According to ωB97X-D3(BJ), the gas-phase oxidative-addition TS for Pt(CH3)2(CO)2 + CH3OH → PtH(CH3O)(CH3)2(CO)2 (S = 0 pathway) has a r(O–H) for the bond being broken of 1.51 Å, a Mayer bond order (MBO) of the O–H bond being broken of 0.30, a bond-forming Pt···O distance of 2.15 Å, a Mayer bond order of the forming Pt-O bond of 0.45, a bond-forming Pt···H distance of 1.63 Å and a Mayer bond order of the forming Pt-H bond of 0.56.